Within r²SCAN, BaWO<sub>2</sub>F<sub>4</sub> [P2/c, No. 13] is found to have a mean electron effective mass of 28.00 m_e.